Simulation summary

Task: estimate the LDA result for 6H-carborundum [P63mc] (initial space group P63mc) (remark: doubtful: it includes the strain energy of another functional's geometry).
Answer: E − E(R3m) -0.69 meV atom⁻¹